DFT results

When AuPdAgZr (Pmmm, no. 47) (lattice fixed to that of ZrRhPdAu) is calculated with MGGAC, the electronic density of states near the Fermi level (within about 0.2 eV) is 1.319 states/eV per atom and the average electron speed at the Fermi level is 2.337 10⁵ m/s. When CuTa5 (Cmmm, no. 65) is calculated with r2SCAN+D3(BJ)-ATM, the electronic density of states near the Fermi level (within about 0.2 eV) is 0.632 states/eV per atom. We ran BEEF-vdW on CrNb6 (C2/m, no. 12) and found that its electronic density of states near the Fermi level (within about 0.2 eV) is 1.338 states/eV per atom. We ran WC on LuPd (Pm-3m) (on the lattice of ScPd) and found that its electronic density of states near the Fermi level (within about 0.2 eV) is 0.510 states/eV per atom and its average electron speed at the Fermi level is 8.175 10⁵ m/s. When SnIrRuTi (I-4m2, no. 119) is calculated with hybrid DFT (HSE06), the electronic density of states near the Fermi level (within about 0.2 eV) is 0.233 states/eV per atom and the average electron speed at the Fermi level is 7.777 10⁵ m/s. When Ga2Mg6N (Fm-3m, no. 225) is calculated with MS2, the electronic density of states near the Fermi level (within about 0.2 eV) is 0.428 states/eV per atom. We ran hybrid DFT (HSE06) on TaZr2HfN4 (P2/m, no. 10) and found that its electronic density of states near the Fermi level (within about 0.2 eV) is 0.346 states/eV per atom. We ran vdW-DF3-opt2 on Co4Sc2BCSi2 (Amm2, no. 38) and found that its electronic density of states near the Fermi level (within about 0.2 eV) is 0.438 states/eV per atom. We ran hybrid DFT (HSE06) on alpha-Ta2C (P-3m1) (+1.2% shear strain between [11-20] and [1-100]) and found that its electronic density of states near the Fermi level (within about 0.2 eV) is 0.207 states/eV per atom, its elastic strain energy is 0.797 meV atom⁻¹ and its shear stress component is 1.741 GPa. We ran vdW-DF3-opt1 on La3P2S (P-3m1, no. 164) and found that its electronic density of states near the Fermi level (within about 0.2 eV) is 0.299 states/eV per atom. We ran DFT (LDA) on SiAs (I4mm) (on the lattice of GeAs) and found that its electronic density of states near the Fermi level (within about 0.2 eV) is 0.229 states/eV per atom, its average electron speed at the Fermi level is 13.99 10⁵ m/s, its direction-averaged Drude plasma frequency is 7.692 eV, its Drude plasma frequency for light polarized in the basal plane is 9.152 eV, its free-carrier plasma energy in the c direction is 3.157 eV and its direction-averaged ρλ is 11.60 10⁻¹⁶ Ω m². We ran GAM on CoMn3 (Pm-3m, no. 221) (remark: doubtful: a missing or small moment may come from starting with too little spin, or none) and found that its electronic density of states near the Fermi level (within about 0.2 eV) is 1.518 states/eV per atom.